Simulation summary

BiGaO3 [Cm] by DFT-r2SCAN -> average electron effective mass 0.39 m_e
Cs2SCl4Br2 [I4/mmm] by WC -> average electron effective mass 0.52 m_e
KRbNa2Se2 [P4mm] by DFT-PBEsol -> average electron effective mass 0.24 m_e
PbB2Se3S [C2] by SCAN (remark: doubtful) -> average electron effective mass 0.80 m_e
Na2PbSnCl6 [R3] by vdW-DF2 (remark: doubtful) -> average electron effective mass 1.48 m_e
TiSnS4 [I-4] by TASK -> average electron effective mass 0.70 m_e
Ba4Zn2AsP3 [Cm] by DFT-PBEsol -> average electron effective mass 0.40 m_e
BaCaOTe [P63mc] by DFT-r2SCAN -> average electron effective mass 0.38 m_e
Cs2MgSiS4 [I-42m] by DFT-r2SCAN -> average electron effective mass 0.35 m_e
SrPb4Se4S [Immm] by DFT-PBEsol (remark: doubtful) -> average electron effective mass 0.19 m_e
LiIrAs2O6 [R3] by DFT-r2SCAN -> average electron effective mass 1.03 m_e
MgHgCd2Te4 [Cm] by DFT-PBEsol -> average electron effective mass 0.05 m_e
Cu2InBSe4 [I-4] by DFT-PBEsol -> average electron effective mass 0.08 m_e
Ca6ZrO8 [Fm-3m] by SCAN -> average electron effective mass 0.73 m_e
BaSe2S [P-421m] by DFT-r2SCAN -> average electron effective mass 0.50 m_e
BaGeS2 [Pm] by DFT-PBEsol -> average electron effective mass 0.72 m_e
BaSrTa2N2O4 [I4mm] by HLE16 -> average electron effective mass 0.60 m_e
SnHf2SiO8 [Cmmm] by TM -> average electron effective mass 0.40 m_e
Cs2LaBiTe4 [P2/m] by DFT-r2SCAN (remark: doubtful) -> average electron effective mass 0.29 m_e
Cu3VSSe3 [R3m] by PBEsol+U -> average electron effective mass 2.23 m_e
sodium hydrogen selenide (NaHSe) [Ama2] by DFT-r2SCAN -> average electron effective mass 0.39 m_e
In2AlGa3P6 [P1] by DFT-r2SCAN (remark: doubtful) -> average electron effective mass 0.14 m_e
Hf3PtS3Se5 [P3m1] by vdW-DF2 -> average electron effective mass 0.67 m_e
Na2Li2SnO4 [C2/m] by PBEsol+D3(BJ) -> average electron effective mass 0.38 m_e